Formula  Symmetry  Functional  Result
Hg2CdTe3  Cc  r2SCAN+rVV10  shear modulus 13 GPa; Young's modulus 36 GPa
Sc3Ir2Cu  No. 164  r2SCAN meta-GGA  energy of formation -0.87 eV/atom